Formula & Symmetry & Functional & Theoretical direct band gap [eV] \\
\hline
AsCu2NaS4 & Pmn21, #31 & HSE06 & 1.89 \\